Simulation summary

Task: estimate the r2SCAN meta-GGA result for the (001) surface of CeRu2Si2 [I4/mmm] (ending in half a plane of Ce over Si).
Answer: workfunction 2.10 eV

Q: What does r2SCAN meta-GGA give for Al20 Gd1 V2(111) [#227] (top layer 3 Al, then 3 Al and 6 Al)?
A: The workfunction is 4.47 eV.

Task: estimate the r2SCAN meta-GGA result for Bi1 O2 Tb2(001) [#139] (top layer Bi, then Tb).
Answer: workfunction 4.93 eV

Q: What does r2SCAN meta-GGA give for Ca1 Co2 Ge1 Si1(101) [#107] (top layer half a plane of Ca, then Co and Ge)?
A: The workfunction is 2.88 eV.

Task: estimate the r2SCAN meta-GGA result for C1 Si3(100) [#115] (top layer 2 Si, then SiC).
Answer: workfunction 5.24 eV

Task: estimate the r2SCAN meta-GGA result for Mn1 S4 Sc1 Zn1(101) [#74] (top layer half a plane of S, then Mn2Sc).
Answer: workfunction 6.09 eV

Q: What does r2SCAN meta-GGA give for Cu1 Sb2 Ti5(101) [#140] (top layer Ti, then Sb)?
A: The workfunction is 3.77 eV.

Q: What does r2SCAN meta-GGA give for As1 Cr1(0001) [#194] (top layer half a plane of As, then Cr)?
A: The workfunction is 5.10 eV.